crystal; symmetry; system; method; remark; result
Hf5Si3; P6_3/mcm; -; HSE06; -; mean density of states in a window of roughly ±0.4 eV centred on EF 0.355 states/eV per atom
ordered In0.5Al0.5As0.25Sb0.75; P3m1; (11-20) surface, 11.0 Å thick film; PBEsol; -; ionisation energy 4.87 eV
SrMgAgAl2; Imm2; -; r2SCAN; -; mean atomic volume 23.4 A^3/atom
Co5Pt2Pd; I4/mmm; substitutional ruthenium impurity at the cobalt site (next to 6 Co, 2 Pd and 4 Pt), 1 in every 20 substituted; r2SCAN; -; mean distance between the dopant and its 12 nearest neighbours 2.657 angstrom
Sr2LaRh; R3m; -; r2SCAN; -; "cell parameter a 4.210 angstrom; c-axis length 31.82 angstrom; calculated density 4.254 g cm⁻³; mean NN distance 3.209 angstrom; closest atom–atom distance 2.767 angstrom"
SrPdZnGa2; I-4m2; (100) surface, 4.4 Å film; PET-OMat-S (machine-learned potential); -; γ_surf 0.72 J m-2
HfTiNbMn3; I4/mmm; -; BEEF-vdW; -; net spin moment 0.18 μ_B/atom
Ag2Cu2TeO6; C2/m; (0 1 0) surface, 8.8 Å thick film; HSEsol; "not the ground state; doubtful: this k-mesh is coarse for a metal"; ionisation energy 6.15 eV
CsRbOsO4; I-4; (100) surface, 6.6 Å film; r2SCAN; -; EA 2.21 eV
CoPt3Ni2; C2/m; (1 0 0) surface, 6.5 Å thick film; rev-vdW-DF2; -; work function φ 5.49 eV
ordered In0.25Ga0.25Al0.5N; C2/m; neutral gallium on the indium site, 32-atom cell, μi = μi(pure element); MACE-MPA-0 (machine-learned potential); -; formation energy E_f -0.85 eV
HfZrBiSb; P-3m1; (11-20) surface, 4.1 Å thick film; PBEsol; -; mean density of states in a window of roughly ±0.2 eV centred on EF 0.716 states/eV per atom
MgHg2STe2; Cm; -; DD-r2SCANH; -; "calculated largest energy gap near the Fermi level 0.927 eV; calculated HOMO-LUMO gap 0.927 eV"
ordered Ba0.5Ca0.5O; Pnma; (0 1 0) surface, 7.3 Å thick film; PBEsol; -; ionisation energy 2.85 eV
Ge5SSe3Te; R3m; (11-20) surface, 7.9 Å film; HISS; -; EA 3.90 eV
Ba2Zn4Ga3Ge; C222; substitutional cadmium impurity at the gallium site (5-fold site), 1 in every 9 substituted; r2SCAN+rVV10; -; mean density of states in a window of roughly ±0.4 eV centred on EF 0.416 states/eV per atom
La2IrRhP2O2; P-4m2; -; SOGGA11; -; mean density of states in a window of roughly ±0.4 eV centred on EF 0.448 states/eV per atom
Zr2TiSnS2Se6; P1; -; LDA; doubtful: it includes the strain energy of another functional's geometry; mixing enthalpy with respect to Cm ZrSnSSe3 and Cm ZrTiSSe3 9.970 meV/atom
Co5Ni2; C2/m; -; r2SCAN+rVV10; -; "mean density of states in a window of roughly ±0.2 eV centred on EF 0.825 states/eV per atom; degree of spin polarisation around EF -66.63 %; maximum atom-resolved spin moment 1.958 μB"
ScNb2B4; Immm; -; HSE06; -; mean density of states in a window of roughly ±0.2 eV centred on EF 0.178 states/eV per atom
Li3VOF5; P1; substitutional scandium impurity at the vanadium site, 1 in every 4 substituted; r2SCAN; -; "net magnetic moment of the simulation cell (spin only) 2 μB; maximum atom-resolved spin moment 0.610 μB"
1T-niobium(IV) sulfide; P-3m1; substitutional selenium impurity at the sulfur site, 2.78% Se doping; optPBE-vdW; -; mean density of states in a window of roughly ±0.4 eV centred on EF 0.512 states/eV per atom
Pb2TiNbO6; P4/mmm; -; PBEsol+DMFT; -; "maximum PM-phase persistent d-shell moment 0.168 μB; instantaneous d-shell moment (maximum over sites) 1.461 μB; quasiparticle mass enhancement 1.226"
MgCu3Zn9; P-1; neutral Zn vacancy (14-fold site), 26-atom cell, from the pure elements; PBEsol; -; formation energy E_f 0.58 eV
RbKCu2H4; F-43m; -; LDA; -; "hole effective mass (harmonic mean over directions) 0.627 m₀; highest Γ-point phonon frequency of the simulation cell 1912 1/cm; isotropic Poisson ratio (VRH) 0.276; polycrystalline P-wave velocity 4.745 km/s; transverse elastic wave velocity in the polycrystal 2.638 km/s; Debye temperature from elastic constants 371.6 K"
Sc2InAlC; P4/mmm; -; r2SCAN; -; "cell parameter a 4.608 angstrom; c-axis length 4.004 angstrom"
Y3Cu2Ga9; C2/m; substitutional tin impurity at the gallium site (6-fold site), 1 in every 18 substituted; PBEsol; -; mean density of states in a window of roughly ±0.4 eV centred on EF 0.311 states/eV per atom
NdRhSi3; I4mm; (100) surface, 4.2 Å film; PBEsol; -; "mean NN distance 2.510 angstrom; film thickness (nucleus to nucleus) 2.347 angstrom; closest atom–atom distance 2.364 angstrom"
Sc5Ru4Pt; P4/mmm; -; PBEsol; -; frequency of the lowest Γ-point optical mode (negative values denote imaginary frequencies) 47.99 1/cm
Ni2CuAl5; R3m; (11-20) surface, 5.6 Å thick film; r2SCAN+rVV10; doubtful; mean density of states in a window of roughly ±0.2 eV centred on EF 0.488 states/eV per atom
TaFeSi; Pnma; substitutional titanium impurity at the tantalum site, 1 in every 8 substituted; PBEsol; -; substitution energy -0.31 eV
Ba8AuN2; P-1; substitutional phosphorus impurity at the nitrogen site, 1 in every 6 substituted; PBEsol; doubtful: the cells may differ in a second way, such as a distortion that only some of them made, so their differences needn't come from the stated change; substitution energy -0.39 eV